[HSEsol] Al2Co3Ti2 [R3m]: net magnetic moment = 0.87 μB/atom
[r2SCAN] MnCu3Al6 [P3m1]: net magnetic moment = 0.20 μB/atom
[BEEF-vdW] PtVSe4 [C2/m], sheet, 2L: net magnetic moment = 0.16 μB/atom
[PBEsol] USb [Fm-3m], (001) surface, 9.1 Å film: net magnetic moment = 1.33 μB/atom
[HSE06] Ni12CoFe3 [Amm2] (remark: doubtful: the run may have ended in a false, metastable or unconverged electronic or spin state): net magnetic moment = 1.32 μB/atom
[vdW-DF2] OsKOCl4 [C2/m], sheet, 2L (remark: doubtful): net magnetic moment = 0.00 μB/atom
[HISS] Co3Fe2Ge [P-3m1], (10-10) surface, 3.4 Å thick film: net magnetic moment = 2.08 μB/atom
[HSE12] CrKCs2Br6 [Fm-3m], (110) surface, 7.9 Å thick film: net magnetic moment = 0.30 μB/atom
[r2SCAN+rVV10] NiCo5Mn6 [Immm], (001) surface, 12.0 Å thick film: net magnetic moment = 2.38 μB/atom
[PBEsol+SOC] CuCoC8N12 [Cmmm] (remark: not the ground state; doubtful): net magnetic moment = 0.09 μB/atom
[PBEsol] CoPd2 [I4/mmm], (001) surface, 22.2 Å film: net magnetic moment = 0.90 μB/atom
[rVV10] CoMn2S3O3 [Cm]: net magnetic moment = 0.56 μB/atom